HSE06 gives MgAlAsTe (Pca21) a calculated direct band gap of 2.81 eV and a calculated band gap including spin-orbit coupling of 2.63 eV.
HSE06 predicts that Ca₂HfO₄ (P6̄2m) has a calculated VBM–CBM gap of 4.67 eV.
PBEsol gives a neutral N vacancy in Hf3N4 (Imma) a vacancy-induced change in total magnetic moment of 0.00 μ_B.
PBEsol predicts that Sm₄Re₃Al₅ (C222₁) has a ρ of 9.18 g/cc, a formation energy ΔEcp relative to the most competing phases of 34 meV atom⁻¹ and an electronic density of states at the Fermi level N(EF) of 0.62 per eV per atom.
HSE06 gives Ba3Ca2CuV3O13 (P63/m) a calculated direct band gap of 3.97 eV and a calculated band gap including spin-orbit coupling of 3.92 eV.
r2SCAN gives Ca₃Cd(O₂)₄ (P2) a mean atomic volume of 12.2 A^3/atom.
band alignment in G0W0 (on r2SCAN's bands) gives Na₃LuY₂(P₂S₆)₃(0001) surface (P1) an ionization energy (G0W0) of 8.07 eV and an EA (G0W0, most stable surface) of 3.81 eV.
r2SCAN+rVV10 predicts that La₄Ni₂ThTe₈ (I4̄) has a net magnetic moment μ of 0.00 μ_B/atom.
r2SCAN+rVV10 gives TiSn₂ (Fddd) a net magnetic moment μ of 0.00 μ_B/atom.
a search for surface states (r2SCAN) gives In2Si2O7 (C2/m) a calculated portion of the bandgap spanned by surface states of 0.65 eV, a calculated extension of filled surface states into the gap from the valence band edge of 0.29 eV and a calculated intrusion of empty surface bands into the bulk gap of 0.36 eV.
r2SCAN+rVV10 gives Pr2SeS2 (Pnma) (remark: 4f levels left out) a calculated VBM–CBM gap of 0.80 eV.
HSE06 predicts that SrLaZnTaO₆ (P2₁) has a calculated VBM–CBM gap of 5.72 eV.
r2SCAN gives Hf2Zr7InC8Sb (P-6m2) a ρ of 7.76 g/cc, a formation energy ΔEcp relative to the most competing phases of 23 meV atom⁻¹, an atomisation energy per atom of 7.17 eV atom⁻¹ and an electronic density of states at the Fermi level N(EF) of 0.27 per eV per atom.
r2SCAN predicts that Nb₂Se (C2/m) has an E_form of -0.60 eV atom⁻¹.
r2SCAN+rVV10 gives Zn₂BeS₃(310) surface (Cmc2₁) a specific surface energy of 0.68 J/m².
r2SCAN gives Sc₃ZrN₃ (I4̄3m) a mean atomic volume of 13.3 A^3/atom.